Calculated properties

We ran LDA (VWN) on W2TaSi6 (space group Fmmm) and found that its electronic DOS in a window of about ±0.2 eV centered on the Fermi energy is 0.265 states/eV per atom. We ran r²SCAN on Ti3Ru (space group P4/mmm, no. 123) and found that its crystallographic density Dx is 6.436 g/cm^3, its average nearest-neighbor distance ⟨dNN⟩ is 2.694 angstrom, its length of lattice vector a is 3.064 angstrom, its lattice parameter c is 6.724 angstrom and its mean radius of the first coordination shell around the titanium site is 2.908 angstrom. When Rb2K2Sr3CaSb4 (space group Fmm2, no. 42) is calculated with SG4 (remark: doubtful), the mh* (harmonic average over directions) is 0.968 m₀. When InGa3PSb3 (space group P3m1, no. 156) (-1% strain applied along the [1-100] axis) is calculated with r²SCAN, the mean transverse normal strain is 0.245 %. We ran vdW-DF-cx on HfMo2Si2C5 (space group P3m1, no. 156) (at the lattice parameters of TiMo2Si2C5) and found that its electronic DOS in a window of about ±0.2 eV centered on the Fermi energy is 0.353 states/eV per atom. When HfZrS4 (space group C2/c, no. 15) is calculated with r²SCAN (remark: doubtful: it includes the strain energy of another functional's geometry), the formation energy per atom is -1.82 eV atom⁻¹. We ran SevenNet-l3i5 (machine-learned potential) on Ni3Sn (space group P63/mmc, no. 194) (+1.6% (10-10) biaxial strain, out-of-plane dimension fixed) and found that its lowest zone-centre optic mode frequency (negative when imaginary) is 81.13 1/cm. We ran HSE06 on Mg3Zn2S3Se2 (space group Cm, no. 8) and found that its volume is 22.9 Å³/atom. When Cu2AlGaS2Se2 (space group C2, no. 5) is calculated with HSE06, the crystallographic density Dx is 4.545 g/cm^3, the average nearest-neighbor distance ⟨dNN⟩ is 2.324 angstrom, the length of lattice vector a is 7.768 angstrom, the b lattice parameter is 10.79 angstrom, the lattice parameter c is 5.475 angstrom and the β angle of the conventional unit cell is 134.8 °. We ran r2SCAN+rVV10 on SnI2 (space group P3m1) (+3.38% shear strain between [0001] and [1-100]) and found that its total energy per atom referenced to zero strain is 0.951 meV/atom and its tangential stress is 0.220 GPa. We ran AM05 on In4AlSb5 (space group I-4m2) and found that its volume is 33.8 Å³/atom. When Ag2PbSe2O8 (space group R-3m) is calculated with WC (remark: doubtful: it includes the strain energy of another functional's geometry), the formation energy per atom is -0.59 eV atom⁻¹. We ran PET-OMAD-S+D3(BJ) (machine-learned potential) on KLiMgTe2 (space group P3m1, no. 156) and found that its elastic constant C44 is 18.50 GPa, its Hill-averaged Poisson ratio is 0.262, its polycrystalline longitudinal sound velocity is 3.535 km/s, its vt (polycrystal) is 2.009 km/s and its Debye temperature ΘD from the average sound velocity is 217.1 K. When RuHCl6 (space group C2/m) (at 2 GPa) is calculated with r2SCAN+rVV10, the length of lattice vector a is 5.911 angstrom, the b lattice parameter is 10.03 angstrom, the lattice parameter c is 5.876 angstrom, the crystallographic density Dx is 3.258 g/cm^3, the average nearest-neighbor distance ⟨dNN⟩ is 1.995 angstrom and the average of the 6 shortest interatomic distances from the Ru site is 2.295 angstrom. When Y3RhAl3Sn2 (space group P-62m) is calculated with PBEsol, the lowest zone-centre optic mode frequency (negative when imaginary) is 108.6 1/cm, the ρph(300 K) in the ab plane is 32.75 μΩ-cm, the ρph(300 K) along c is 30.11 μΩ-cm, the electron-phonon mass enhancement parameter λ is 0.221 and the conduction-electron mean free path at 300 K is 10.10 nm. We ran HSE06 on Mg2PdSi2 (space group P4/mbm, no. 127) and found that its formation energy per atom is -0.41 eV atom⁻¹.